Calculated properties

Formula; Symmetry; Functional; Bulk elastic modulus [GPa]
tetragonal Al₂GeTe; I-42d; DFT (r2SCAN); 56